{"compound": "SnHgSe", "space_group": "P3m1", "method": "optPBE-vdW", "me* [m0]": 0.25}
{"compound": "TiVSn2O8", "space_group": "Immm", "method": "HSE06", "remark": "doubtful: the cell and its end members may not have kept one structure", "energy of mixing ΔE_mix (reference states: VSnO4 and TiSnO4, both in space group Cmmm) [meV atom⁻¹]": 5.884}
{"compound": "Bi4Se4I3Cl", "space_group": "Cm", "method": "r2SCAN+D3(BJ)", "me* [m0]": 0.45}
{"compound": "Al2Au2SSe3", "space_group": "C2", "method": "PET-OMAD-S+D3(BJ) (machine-learned potential)", "formation enthalpy [eV per atom]": -0.45}
{"compound": "Cd5Se3Te2", "space_group": "Imm2", "system": "-1.6% biaxial strain in the (010) plane", "method": "r2SCAN", "average volume per atom [Å³ per atom]": 30.8}
{"compound": "La6MnZnN2", "space_group": "I4/mmm", "method": "PBEsol", "net magnetization [μ_B/atom]": 0.34}
{"compound": "ScCsTe2", "space_group": "Ama2", "method": "B3PW91", "calculated E_gap [eV]": 2.70}
{"compound": "ScZn3", "space_group": "P63/mmc", "method": "MACE-MPA-0 (machine-learned potential)", "formation enthalpy [eV per atom]": -0.31}
{"compound": "HgSiTe", "space_group": "Pmn21", "method": "SCAN+rVV10", "average volume per atom [Å³ per atom]": 25.9}
{"compound": "alpha-CdSO4", "space_group": "Pmn21", "method": "PET-OMAD-S (machine-learned potential)", "softest optical mode frequency at q = 0 (negative if unstable) [1/cm]": 63.92}
{"compound": "Pb2YSbO6", "space_group": "C2/m", "method": "MACE-MPA-0 (machine-learned potential)", "softest optical mode frequency at q = 0 (negative if unstable) [1/cm]": -34.12}
{"compound": "YTlSe2", "space_group": "P63/mmc", "system": "-2% biaxial strain in the (0001) plane", "method": "PBEsol", "average volume per atom [Å³ per atom]": 27.0}
{"compound": "ZnSrSi2N4", "space_group": "I-4", "method": "HSE06", "calculated E_gap [eV]": 3.07}
{"compound": "AlIn2P2As", "space_group": "Cm", "system": "at 0.5 GPa", "method": "PBEsol", "softest optical mode frequency at q = 0 (negative if unstable) [1/cm]": 41.63}
{"compound": "In3Ga2P4As", "space_group": "Imm2", "system": "-0.5% biaxial strain in the (001) plane", "method": "r2SCAN+rVV10", "calculated E_gap [eV]": 1.02}
{"compound": "Hg2PbSrO2S2", "space_group": "P3m1", "method": "rVV10", "C13 [GPa]": 45.66, "C33 [GPa]": 82.25, "C44 [GPa]": 10.18, "Poisson's ratio (Hill)": 0.383}